According to HSE06+SOC, CB electrons in bismuth scandium oxide (Bi3ScO7) (C2221) has an absolute Seebeck coefficient S(T = 300 K) at doping level N = 1e+18 cm⁻³ of -202 uV/K, an absolute Seebeck coefficient S(T = 300 K) at doping level N = 1e+19 cm⁻³ of -303 uV/K, an absolute Seebeck coefficient S(T = 300 K) at doping level N = 1e+20 cm⁻³ of -167 uV/K and an absolute Seebeck coefficient S(T = 300 K) at doping level N = 1e+21 cm⁻³ of -42 uV/K.
According to r2SCAN, Na2ZnSiO4 (Pc) (remark: signs depend on the cell's orientation) has a d11 of -12.3 pC/N, a d12 of -1.1 pC/N, a d13 of 11.2 pC/N, a d15 of 1.1 pC/N, a d24 of -0.9 pC/N and a d26 of 13.6 pC/N.